DFT results

At the LAK on r2SCAN geometries level, an O atom (bonded to 1 In, 1 Ga and 1 Zn; 2.93 Å from the defect) at interstitial H (charge -1; as a hydroxyl; nearest metals Zn at 2.6 Å, Zn at 2.7 Å, In at 2.7 Å, Ga at 3.1 Å and Ga at 3.3 Å) in am-InGaZnO$_{4}$ (remark: such values missed their lab check; a learned potential made the glass; metals trap two of the electrons, and in HSE06 such forms are almost never as stable as charge +1; includes a lasting rearrangement of the glass) shows a ¹⁷O quadrupole coupling constant (C_Q) of 4.06 MHz.